Calculated properties

At the RPBE//rev-vdW-DF2 level, the reaction Ta(NH3)F5* → TaF5* + NH3* on N-terminated ε-TaN(10-11) (remark: this method puts whole depositions too far uphill) shows an energy change of the surface reaction, each species adsorbed on its own of -0.54 eV.
At the r2SCAN+rVV10//rev-vdW-DF2 level, the reaction Ru(CH2CHCH2)2(cod)* → Ru(CH2CHCH2)(CH2CHCH)(cod)* + H* on Ru(0001) (cod: 1,5-cyclooctadiene) (remark: this method puts whole depositions too far uphill) shows an energy change of the surface reaction, each species adsorbed on its own of -2.92 eV.
According to r2SCAN+rVV10//rev-vdW-DF2, the cleavage of cyclo[CH(SiI$_3$)CHCHCHCH]* into C5H5* and SiI$_3$* on the Si-terminated (021) facet of C49-phase TiSi$_2$ (cell edges a < c < b) (remark: not checked against measurements; the surface itself rearranges; an adsorbate has partly split) has an energy change of the surface reaction, each species adsorbed on its own of -0.30 eV.
At the optB88-vdW//rev-vdW-DF2 level, the reaction SiClI2* → SiClI* + I* on Co/Si-terminated CoSi(100) (remark: not checked against measurements) shows an energy change of the surface reaction, each species adsorbed on its own of 0.03 eV.
At the RPBE//rev-vdW-DF2 level, the reaction cyclo[CH(SiH)CHCHCHCH]* → cyclo[CH(Si)CHCHCHCH]* + H* on Si-terminated hexagonal MoSi2(10-11) (remark: not checked against measurements) shows an energy change of the surface reaction, each species adsorbed on its own of -0.50 eV.
According to r2SCAN+rVV10//rev-vdW-DF2, the H-transfer step from adsorbed BH$_2$I to the Mo(321) surface, BH$_2$I* → BHI* + H* (remark: not checked against measurements) has an energy change of the surface reaction, each species adsorbed on its own of 0.05 eV.
At the optB88-vdW//rev-vdW-DF2 level, the reaction Al(CH3)3Cl* + TiCl3* → Al(CH3)2Cl* + Ti(CH3)Cl3* on Al-terminated γ-TiAl(110) (remark: this method puts whole depositions too far uphill) shows an energy change of the surface reaction, each species adsorbed on its own of -0.82 eV.
According to rev-vdW-DF2, the reaction Mo(N(CH3)2)3(NH2)* → Mo(N(CH3)2)3(NH)* + H* on Mo/N-terminated β-Mo2N(001) (remark: this method puts whole depositions too far uphill) has an energy change of the surface reaction, each species adsorbed on its own of -0.44 eV.
At the rev-vdW-DF2 level, Cl transfer from adsorbed Al(N(CH$_3$)$_2$)3Cl to the Al-terminated RuAl(100) surface to leave adsorbed Al(N(CH$_3$)$_2$)3 (remark: this method puts whole depositions too far uphill) shows an energy change of the surface reaction, each species adsorbed on its own of 0.14 eV.
According to r2SCAN on r2SCAN+rVV10 geometries, the reaction Si-N + CH3OH → Si-OCH3 + H-N of one molecule with one Si-N bond in a-SiN:H with 20 at.% H (Si$_{44}$N$_{62}$H$_{26}$ model) (site-averaged over 3 representative bonds) (remark: the same calculation in r2SCAN+rVV10 missed its lab check on reaction energies; the glass is a bond-switching model; many such bonds gave no path; at some sites the attacked bond doesn't fully break; at some sites it includes a lasting rearrangement of the glass) has a ΔE$_r$ with respect to the isolated gas molecule and the empty glass host (exothermic if < 0) of 2.55 eV.
At the ωB97M-V//r2SCAN+rVV10 level, the reaction O-[C4H12NSi]* + Ti(NMe2)4 → O-Ti(NMe2)3* + [C4H12NSi]NMe2 (Ti(NMe2)4 = tetrakis(dimethylamido)titanium) at a full inhibitor layer of bis(dimethylamino)dimethylsilane (bound by SiMe2(NMe2)2 + H* → SiC4H12N* + C2H7N; 2.1 per nm²), less one molecule per cell, on amorphous SiO$_2$ with 4.1 OH/nm² (1.45 nm² supercell) (remark: not checked against measurements; one patch of a glass that a learned potential made; the reference layer relaxed to a lower form; the slab has a lower form) shows a ΔE$_{rxn}$ (separated reactants → adsorbed products) of -0.21 eV and an energy of the separated products relative to the separated reactants of -0.29 eV.
According to rev-vdW-DF2, SiHF* → SiF* + H* on the Si-terminated NiSi$_2$(111) surface (remark: not checked against measurements) has an energy change of the surface reaction, each species adsorbed on its own of 0.08 eV.
According to optB88-vdW//rev-vdW-DF2, the surface reaction Ir(cyclo[C(CH$_2$)CHCHCHCH])(cod)(ads) → Ir(cod)(ads) + cyclo[C(CH$_2$)CHCHCHCH](ads) on Ir(111) (cod: 1,5-cyclooctadiene) (remark: this method puts whole depositions too far uphill) has an energy change of the surface reaction, each species adsorbed on its own of -0.50 eV.
At the r2SCAN+rVV10//rev-vdW-DF2 level, Co(CH$_2$CHCH$_2$)(CO)$_3$* → Co(CO)$_3$* + CH$_2$CHCH$_2$* on Si-terminated CoSi$_2$(111) (remark: this method puts whole depositions too far uphill; an adsorbed state has a lower form, perhaps behind a barrier) shows an energy change of the surface reaction, each species adsorbed on its own of -1.95 eV.
At the RPBE//rev-vdW-DF2 level, SiCl$_3$N(CH$_3$)$_2$* → SiCl$_2$N(CH$_3$)$_2$* + Cl* on the Si-terminated Mo$_3$Si(110) surface (remark: not checked against measurements; an adsorbed state has a lower form, perhaps behind a barrier) shows an energy change of the surface reaction, each species adsorbed on its own of -0.85 eV.
According to rev-vdW-DF2 on r2SCAN+rVV10 geometries, the reaction Si-CH3 + CH3OH → Si-OCH3 + CH4 of one molecule with one Si-CH3 bond in organosilicate glass (SiCOH) with CH3/Si = 2/3 (Si$_{27}$C$_{18}$O$_{45}$H$_{54}$ model) (site-averaged over 3 representative bonds) (remark: the same calculation in r2SCAN+rVV10 missed its lab check on reaction energies; the glass is a bond-switching model) has a ΔE$_r$ (free gas + empty glass → reacted glass + free gaseous byproduct, < 0 if favorable) of -1.19 eV.